DFT results

With PBEsol, quasi-harmonic to first order, we obtain for B2 CuBe a mean linear thermal expansion at 300 K by PBEsol of 13.7 10⁻⁶/K, a mean linear thermal expansion from 300 to 1000 K by PBEsol of 15.6 10⁻⁶/K, a mean Grüneisen parameter at 300 K by PBEsol of 1.72 and a thermal pressure coefficient at 300 K by PBEsol of 6.22 MPa/K.

With PBEsol, quasi-harmonic to first order, we obtain for barium beryllium oxide (BaBe₃O₄) (P6̄2c) a mean linear thermal expansion at 300 K by PBEsol of 6.9 10⁻⁶/K, a mean linear thermal expansion from 300 to 1000 K by PBEsol of 9.4 10⁻⁶/K and a mean Grüneisen parameter at 300 K by PBEsol of 1.15.

Calculations on rock salt stannous telluride (Fm3̄m) with PBEsol, quasi-harmonic to first order yield a mean linear thermal expansion at 300 K by PBEsol of 19.8 10⁻⁶/K, a mean Grüneisen parameter at 300 K by PBEsol of 2.11 and a thermal pressure coefficient at 300 K by PBEsol of 2.76 MPa/K. As measured, SnTe (Fm-3m) has a linear thermal expansion coefficient of 20.8 10⁻⁶/K (300 K).

With PBEsol, quasi-harmonic to first order, we obtain for Mg₄Ni₆SiP (R3̄m) a mean linear thermal expansion at 300 K by PBEsol of 12.2 10⁻⁶/K, a mean linear thermal expansion from 300 to 1000 K by PBEsol of 13.3 10⁻⁶/K and a mean Grüneisen parameter at 300 K by PBEsol of 1.71.

With PBEsol, quasi-harmonic to first order, we obtain for Mg₂Ge₃O₆(OH)₄ (P1) a mean linear thermal expansion at 300 K by PBEsol of 8.6 10⁻⁶/K, a mean linear thermal expansion from 300 to 1000 K by PBEsol of 10.8 10⁻⁶/K and a mean Grüneisen parameter at 300 K by PBEsol of 1.23.

With PBEsol, quasi-harmonic to first order, we obtain for Ta₄W₃ intermetallic (I4/mmm) a mean linear thermal expansion at 300 K by PBEsol of 5.6 10⁻⁶/K, a mean linear thermal expansion from 300 to 1000 K by PBEsol of 6.0 10⁻⁶/K, a mean Grüneisen parameter at 300 K by PBEsol of 1.73 and a thermal pressure coefficient at 300 K by PBEsol of 4.22 MPa/K.

Calculations on thallium yttrium copper telluride (Tl₂YCuTe₃) (P6₃/mmc) with PBEsol, quasi-harmonic to first order yield a mean linear thermal expansion at 300 K by PBEsol of 17.4 10⁻⁶/K, a mean linear thermal expansion from 300 to 1000 K by PBEsol of 17.6 10⁻⁶/K, a mean Grüneisen parameter at 300 K by PBEsol of 1.46 and a thermal pressure coefficient at 300 K by PBEsol of 1.97 MPa/K.

Calculations on CaYO₂(NO₂) (Cmm2) with PBEsol, quasi-harmonic to first order yield a mean linear thermal expansion at 300 K by PBEsol of 15.3 10⁻⁶/K, a mean linear thermal expansion from 300 to 1000 K by PBEsol of 16.7 10⁻⁶/K, a mean Grüneisen parameter at 300 K by PBEsol of 1.30 and a thermal pressure coefficient at 300 K by PBEsol of 2.80 MPa/K.